* ScSi in Cmcm, jump of one host Sc atom into a neighboring Sc vacancy, 3.49 Å jump with fractional vector -0.5, -0.22, -0.5: r²SCAN + a wind-force scattering model (remark: this method missed its lab check; its sign is often wrong in transition metals) electron-wind coefficient K = Z*_wind ρ for current along the jump (negative for a push along the electron flow) -197 uOhm cm, electromigration wind-force coefficient K, Z*_wind × ρ, with j ∥ a (negative = force in the direction of electron flow) -314 uOhm cm, electron-wind force coefficient K, Z_wind × ρ, b-axis current (minus sign means driven along the electron flow) -205 uOhm cm, electromigration wind coefficient K, ρ × Z*_wind, with j ∥ c (negative = force in the direction of electron flow) -46 uOhm cm
* Mo5Si3 in I4/mcm, #140, vacancy-mediated Mo self-diffusion jump, migration between symmetry-equivalent Mo sites at Wyckoff position 16k, jump length 2.86 Å, vector (0, 0.15, -0.5) in lattice coordinates: r²SCAN + a wind-force scattering model (remark: this method missed its lab check; its sign is often wrong in transition metals) electron-wind coefficient K = Z*_wind ρ for current along the jump (negative for a push along the electron flow) -220 uOhm cm, electromigration wind coefficient K, ρ × Z*_wind, with j ∥ c (negative = force in the direction of electron flow) -268 uOhm cm, electromigration wind-force coefficient K, Z*_wind·ρ, current ⊥ c (negative when the force is along the electron flow) -88 uOhm cm
* Ir in Fm-3m, #225, Co solute–vacancy exchange jump into a neighboring Ir site, jump vector (0, 0.5, 0.5) in fractional coordinates, jump length 2.72 Å: PBEsol + a wind-force scattering model (remark: the same calculation in r2SCAN missed its lab check; the saddle point is unconfirmed; its sign is often wrong in transition metals) electron-wind coefficient K = Z*_wind ρ for current along the jump (negative for a push along the electron flow) 29 uOhm cm
* Ru in P63/mmc, jump of one solute Cu atom into a neighboring Ru vacancy, 2.7 Å jump with fractional vector 1, 1, 0: LAK + a wind-force scattering model (remark: the same calculation in r2SCAN missed its lab check; the calculated sign isn't robust; its sign is often wrong in transition metals) electron-wind coefficient K = Z*_wind ρ for current along the jump (negative for a push along the electron flow) 4 uOhm cm
* W5Si3 in I4/mcm, #140, vacancy-mediated W self-diffusion jump, migration between symmetry-equivalent W sites at Wyckoff position 16k, jump length 2.73 Å, vector (-0.2, 0.2, 0) in lattice coordinates: RPBE + a wind-force scattering model (remark: the same calculation in r2SCAN missed its lab check; the calculated sign isn't robust; its sign is often wrong in transition metals) electron-wind coefficient K = Z*_wind ρ for current along the jump (negative for a push along the electron flow) -96 uOhm cm
* Al3Y in P63/mmc, jump of one host Al atom into a neighboring Al vacancy, 3.56 Å jump with fractional vector 0.57, 0.57, 0: RPBE + a wind-force scattering model (remark: the same calculation in r2SCAN missed its lab check; its sign is often wrong in transition metals) electron-wind coefficient K = Z*_wind ρ for current along the jump (negative for a push along the electron flow) -203 uOhm cm
* W in Im-3m, #229, Si solute–vacancy exchange jump into a neighboring W site, jump vector (0.5, 0.5, 0.5) in fractional coordinates, jump length 2.74 Å: LAK + a wind-force scattering model (remark: the same calculation in r2SCAN missed its lab check; its sign is often wrong in transition metals) electron-wind coefficient K = Z*_wind ρ for current along the jump (negative for a push along the electron flow) 46 uOhm cm
* Rh in Fm-3m, #225, Cu solute–vacancy exchange jump into a neighboring Rh site, jump vector (0, 0.5, 0.5) in fractional coordinates, jump length 2.69 Å: RPBE + a wind-force scattering model (remark: the same calculation in r2SCAN missed its lab check; the calculated sign isn't robust; its sign is often wrong in transition metals) electron-wind coefficient K = Z*_wind ρ for current along the jump (negative for a push along the electron flow) 5 uOhm cm
* TaSi2 in P6222, #180, vacancy-mediated Si self-diffusion jump, jump vector (0.32, 0.63, 0) in fractional coordinates, jump length 2.62 Å: RPBE + a wind-force scattering model (remark: the same calculation in r2SCAN missed its lab check; the calculated sign isn't robust; its sign is often wrong in transition metals) electron-wind coefficient K = Z*_wind ρ for current along the jump (negative for a push along the electron flow) 3 uOhm cm
* CaSi in Cmcm, #63, vacancy-mediated Ca self-diffusion jump, jump vector (0, 0, -1) in fractional coordinates, jump length 3.9 Å: LAK + a wind-force scattering model (remark: the same calculation in r2SCAN missed its lab check; the calculated sign isn't robust) electron-wind coefficient K = Z*_wind ρ for current along the jump (negative for a push along the electron flow) -10 uOhm cm
* Ni2Al3 in P-3m1, #164, vacancy-mediated Ni self-diffusion jump, jump vector (0.33, 0.67, 0.71) in fractional coordinates, jump length 4.15 Å: PBEsol + a wind-force scattering model (remark: the same calculation in r2SCAN missed its lab check; its sign is often wrong in transition metals; the jump passes through an intermediate minimum) electron-wind coefficient K = Z*_wind ρ for current along the jump (negative for a push along the electron flow) -286 uOhm cm
* Al3Sc in Pm-3m, #221, vacancy-mediated Sc self-diffusion jump, jump vector (1, 0, 0) in fractional coordinates, jump length 4.09 Å: RPBE + a wind-force scattering model (remark: the same calculation in r2SCAN missed its lab check; may depend on the cell's size; another atom leaves its site on the way; its sign is often wrong in transition metals) electron-wind coefficient K = Z*_wind ρ for current along the jump (negative for a push along the electron flow) -293 uOhm cm